DFT results

1. Nb1 P1 Ta2, (010)-oriented film, thickness ≈ 14 Å, indices referred to the ordered cell, Zr substituted for the outermost Nb: HSE06 calculated band gap 0.00 eV
2. (11-20) hexagonal Pd5 Pt1 surface (P-6m2, hexagonal), t_film = 4.1 Å: HSE06 calculated band gap 0.00 eV
3. (11-20) rhombohedral Ag6 Mg8 Sn1 surface (R-3, rhombohedral), t_film = 8.0 Å: HSE06 calculated band gap 0.00 eV
4. Cu5 Rh1, (010)-oriented film, thickness of about 7 Å, with substitution of the outermost Cu by Ag: HSE06 calculated band gap 0.00 eV
5. (010) orthorhombic BaVS3 surface, t_film = 22.8 Å: HSEsol calculated band gap 0.00 eV
6. (100) tetragonal Ni2 Sb1 Zr2 surface (P4/mbm, tetragonal), t_film = 10.2 Å: HSEsol calculated band gap 0.00 eV
7. (10-10) rhombohedral Br2 Cs1 I1 surface (R-3m, rhombohedral), t_film = 14.8 Å: GGA-PBEsol calculated band gap 1.81 eV
8. rhombohedral Al3 As5 B2 (R3m, rhombohedral): r²SCAN calculated band gap 0.75 eV
9. (11-20) rhombohedral Bi1 Cs1 S1 Te1 surface (R3m, rhombohedral), t_film = 13.0 Å: sX-LDA calculated band gap 1.96 eV
10. (001) NaInSi2O6 clinopyroxene surface, t_film = 7.7 Å: HISS calculated band gap 3.74 eV
11. (001) tetragonal In1 Rh4 Sn6 surface (I-42m, tetragonal), t_film = 14.5 Å: r²SCAN calculated band gap 0.00 eV
12. (010) orthorhombic P2 Ru3 Ti1 surface (Pmc2_1, orthorhombic), t_film = 13.6 Å: GGA-PBEsol calculated band gap 0.00 eV